crystal; system; functional; remark; ground-state IAO charge of Cl [e]
Si0.75Ge0.25(001) channel strained to Si with HfO2/SiO2 as gate dielectric; "added Cl atom (bonded to 1 Si at 2.06 Å; 1.4 Å into the amorphous SiO2 from the Si0.75Ge0.25/SiO2 interface at the channel's lower face) at a Si dangling bond (backed by two Ge and one O) with added Cl (charge 0; 0.5 Å into the amorphous SiO2 from the Si0.75Ge0.25/SiO2 interface at the channel's lower face) in a stack"; HSE; "one small model of the interface; the alloy is an ordered stand-in"; -0.28